First-principles data

According to r²SCAN+rVV10 with spin–orbit coupling, substitutional P at one Se site next to a vacant Se site in the same Se plane of freestanding single-layer 2H-WSe<sub>2</sub> (remark: such values missed their lab check) has a (0/−) charge transition level above the VBM of 0.37 eV, a (0/−) charge transition level below the CBM of 1.04 eV and a (0/-1) charge transition level relative to the vacuum level of -4.72 eV. According to transition-state theory on HSE06-D3(BJ)//r²SCAN+rVV10 (no better than guessing on published processes), the initial uptake of GeH4 with no inhibitor on bare Si(100), with buckled dimers (p(2×2)) versus amorphous Si3N4 with 4.3 NH2 and 4.3 NH per nm² (precursor at 10 Pa) (remark: r2SCAN+rVV10 missed its lab check on sticking probabilities; first steps on ideal surfaces, not a film's selectivity; one patch of a glass that a learned potential made; the limits are for a further step that takes 1 s or no time; the slab has a lower form; this approach missed its lab check on selectivity; uptake on bare Si may be too low) has a lower bound on log10 of the uptake rate on bare silicon relative to Si<sub>3</sub>N<sub>4</sub> at 400 °C of 6.3, a lower bound on log10 of the uptake rate on bare silicon relative to Si<sub>3</sub>N<sub>4</sub> at 500 °C of 5.5, a lower bound on log10 of the uptake rate on bare silicon relative to Si<sub>3</sub>N<sub>4</sub> at 600 °C of 4.5, an upper limit at 400 °C of log10(uptake rate on bare Si / uptake rate on Si<sub>3</sub>N<sub>4</sub>) of 13.1, an upper limit at 500 °C of log10(uptake rate on bare Si / uptake rate on Si<sub>3</sub>N<sub>4</sub>) of 11.5 and an upper limit at 600 °C of log10(uptake rate on bare Si / uptake rate on Si<sub>3</sub>N<sub>4</sub>) of 9.9. According to rev-vdW-DF2//r²SCAN+rVV10, tetrakis(dimethylamido)hafnium adsorbed on a full inhibitor layer of aniline (bound by aniline + OH* → C6H6N* + H2O; 4.3 per nm²) on amorphous InGaZnO<sub>4</sub> with 6.9×10¹⁴ OH/cm² (slab cell with a surface area of 1.16 nm²) (remark: not checked against measurements; one patch of a glass that a learned potential made; the slab has a lower form) has a molecular adsorption energy (negative if bound) of -0.70 eV. At the HSE06-D3(BJ)//r²SCAN+rVV10 level, the etch step (*N)2SiF2 + HF(g) + MeOH(g) → (*N)SiF3 + *NH + CH3OH(g) (HF breaking the Si-N back bond, with MeOH as the proton's relay; once the site has reacted with 1 HF; the site also has a dative bond to *NH2) on (0001) face of beta-Si<sub>3</sub>N<sub>4</sub> carrying 6.0 NH<sub>2</sub> and 6.0 NH groups per square nanometer (1.50 nm² slab model) (remark: r2SCAN+rVV10 missed its lab check on barriers; a lower adsorbed state, with the proton already passed, may exist; a lower path may exist) shows an activation energy from the adsorbed state of 1.21 eV. At the r²SCAN+rVV10 level, H<sub>2</sub>S adsorbed on H-terminated Ge(110), with one H on each top Ge atom (not dissociated, surface concentration 0.74E14 cm-2) shows a net atoms-in-molecules (Bader) charge on the adsorbate of 0.00 e and a vacuum energy level shift on adsorption of -0.01 eV. According to CCSD(T)//ωB97X-D3(BJ), the gas-phase dissociation SiH3F → SiH3 + F (remark: not checked against measurements) has a bond strength (BDE, 0 K) of 6.44 eV. At the transition-state theory on r²SCAN+rVV10 level, the reaction O-H* + Ru(dmpd)2 → O-Ru(dmpd)* + Hdmpd (Ru(dmpd)2 = bis(2,4-dimethylpentadienyl)ruthenium) on amorphous TiO2 with 4.1 OH per nm² (1.46 nm² cell, gas at 10 Pa) (remark: this method missed its lab check on sticking probabilities; one patch of a glass that a learned potential made; the product can fall back, so it assumes a further step that takes 1 s) shows a log10 of the site-normalized net reaction rate in s⁻¹ at 150 °C, with competing channels neglected of 0.0, a log10 of the site-normalized net reaction rate in s⁻¹ at 250 °C, with competing channels neglected of 0.4, a log10 of the site-normalized net reaction rate in s⁻¹ at 350 °C, with competing channels neglected of 1.2 and a log10 of the site-normalized net reaction rate in s⁻¹ at 450 °C, with competing channels neglected of 1.5. According to r2SCAN, Cu-for-Mo substitution at the CSL interface of tetragonal MoSi<sub>2</sub>(110) and TiN(111) (Ti-terminated) (A = 0.71 nm² per solute, coincidence lattice of 4:9 surface meshes, azimuthal rotation 0.1°, TiN strained by 0.9% and 0.6%) (remark: this method missed its lab check; an idealized interface, with no sites tried inside the TiN; the conductor would break within itself first) has a solute-induced change in the work of separation per solute atom in the Rice-Wang model, solute on the TiN side after fracture (negative = embrittling) of 0.75 eV and a change in Griffith work of interfacial separation due to the solute, per unit area, solute on the TiN free surface after cleavage of 0.17 J/m^2.